r2SCAN predicts that CrNp₂S₆ [P2₁/c] has a magnitude of the spin contribution to the chromium magnetic moment in the presence of SOC of 2.45 μB, a magnitude of the spin contribution to the neptunium magnetic moment in the presence of SOC of 2.71 μB, a magnitude of the spin contribution to the sulfur magnetic moment in the presence of SOC of 0.13 μB and a net spin magnetic moment including spin–orbit interaction of 7.78 μB per formula unit.

r2SCAN+U+rVV10 gives ordered MnI₀.₅Br₀.₅Cl [R3m] an effective density of states for holes at T = 300 K of 7e+19 per cm³, a splitting between the top valence band and the next same-spin band of 0.00 eV and a magnitude of the VBM offset between spin channels of 0.57 eV.

HSE06 predicts that Li₃Tl₂I₅ [C2/m] has a calculated electronic band gap of 3.64 eV.

r2SCAN predicts that SrRuN₃ [P2/m] has a Ru 4d electron count per atom (filled states) of 6.5, a centroid of the occupied Ru 4d PDOS (EF = 0) of -3.20 eV, a N 2p electron count per atom (filled states) of 3.6 and a centroid of the occupied N 2p PDOS (EF = 0) of -5.52 eV.

r2SCAN predicts that La2YSi2 [P4/mbm] has a volume per atom of 27.6 Å³ per atom.

r2SCAN gives ScAuSb2 [Cm] a shear elastic modulus of 24.4 GPa, a tensile modulus of 66.5 GPa, a Poisson's ratio σ of 0.36, a volumetric mass density of 8.76 g/cm³, a B of 78.6 GPa and an elastic anisotropy (universal index) of 2.3.

r2SCAN predicts that Ca2RhGe2 [C2/m] (remark: metallic, and in good metals electrons carry most of the heat) has a ratio of bulk modulus to shear modulus of 1.57, a compressional wave velocity of 4.96 km/s, a sound velocity vT (shear mode) of 2.91 km/s, a mean sound speed of 3.23 km/s, a Debye characteristic temperature of 346 K and a κ_min of 0.78 W/(m·K).

r2SCAN predicts that Ga₂AlCrSe₆ [C2/c] has a volume per atom of 22.3 Å³ per atom.

r2SCAN predicts that YMg₇ [I4/mmm] has an Y 4d contribution to N(EF) in states per eV per Y atom of 1.52.

r2SCAN gives Mg6Au5Ge [Cmmm] an unscreened free-electron (Drude) plasma energy of 6.80 eV, a minimum unscreened plasma energy over polarizations of 6.41 eV, a lowest bulk plasmon energy of 10.09 eV, a plasmonic quality factor −ε1/ε2 at 633 nm of 2.2, an absorptance averaged over the solar spectrum in the opaque limit of 14 % and a light transmittance τv of a 10 nm layer of 24 %.

r2SCAN predicts that Sr₃Al₂Ge₂ [Immm] has a bulk modulus B of 44 GPa.

r2SCAN gives Ba₄Ag₂N [I4/mmm] a worst-axis ρ0λ of 60.1 ×10⁻¹⁶ Ω m².

r2SCAN gives La₂TlGe₂ [P4/mbm] a density of states at the Fermi level with spin-orbit coupling of 0.44 per eV per atom.

r2SCAN+rVV10 gives BaLaAuTe₃ [Pnma] an average volume of barium atoms by Bader partitioning of 27.5 Å^3, an average volume of lanthanum atoms by Bader partitioning of 23.1 Å^3, an average volume of gold atoms by Bader partitioning of 27.4 Å^3 and an average volume of tellurium atoms by Bader partitioning of 39.6 Å^3.

r2SCAN predicts that Ba₇Al₄Ge₉ [Fmm2] has a DOS(EF) of 0.37 per eV per atom.

r2SCAN gives VIr2Zn [P4/mmm] an interband contribution to ε2 at 3 eV of 23 and an interband contribution to ε2 at 5 eV of 9.6.